[HSE06 ΔSCF on r2SCAN geometries] alpha-Al2O3 in R-3c, Be on Al's site, charge -1, atom: Al with 6 O at 1.87 to 1.95 Å, 3.1 Å from the defect (remark: such values missed their lab check, which had only other elements): Al 2p core-level binding energy shift from the defect-free crystal = -0.97 eV